Simulation summary

| compound | system | functional | remark | Fermi level position above the Si0.75Ge0.25 VBM where the stable charge state changes between +1 and -1 [eV] |
|---|---|---|---|---|
| H interstitial near the interface of SiO2 and Si0.75Ge0.25(110) strained to Si | site 9.4 Å into the Si0.75Ge0.25 layer from interface 2, +1 charge state bonded to 1 Ge + 1 Si, -1 charge state bonded to 1 Si | HISS | one site in one model; includes a wider rearrangement of the stack; its depth differs with its charge; the same calculation in HSE06 missed its lab check | 0.76 |